Within r2SCAN+rVV10, AgAlCr4Te8 (silver aluminum chromium telluride) (space group F-43m, No. 216) is found to have an abs(m_spin) on Cr (SOC) of 3.15 Bohr magnetons, an abs(m_spin) on Te (SOC) of 0.13 Bohr magnetons and a net spin moment with SOC of 12.01 μB per formula unit. Within r2SCAN+U+rVV10, FePtCl6·6H2O (space group P-1, No. 2) is found to have an abs(m_spin) on Fe (SOC) of 3.51 Bohr magnetons and a net spin moment with SOC of 4.00 μB per formula unit. SrPbMnCl6 (strontium lead manganese chloride) (space group P-31c, No. 163) was studied in r2SCAN+U+rVV10, where its abs(m_spin) on Mn (SOC) equals 4.49 Bohr magnetons. Within r2SCAN, Mn4Ir7Ge6 (manganese iridium germanide) (space group Im-3m, No. 229) is found to have an abs(m_spin) on Mn (SOC) of 4.18 Bohr magnetons and a net spin moment with SOC of 18.46 μB per formula unit. InSnVCl6 (space group P312) was studied in r2SCAN+U+rVV10, where its abs(m_spin) on V (SOC) equals 1.81 Bohr magnetons and its net spin moment with SOC equals 2.00 μB per formula unit. intermetallic Ir2FeGa (space group P4/mmm, No. 123) was studied in r2SCAN, where its abs(m_spin) on Ir (SOC) equals 0.52 Bohr magnetons, its abs(m_spin) on Fe (SOC) equals 3.37 Bohr magnetons and its net spin moment with SOC equals 4.37 μB per formula unit. Within r2SCAN, intermetallic BaCeAu2Sn2 (space group P-3m1, No. 164) is found to have an abs(m_spin) on Ce (SOC) of 0.94 Bohr magnetons. Within r2SCAN+U, Ni2Te3O10Se (space group Pnma, No. 62) is found to have an abs(m_spin) on Ni (SOC) of 1.70 Bohr magnetons.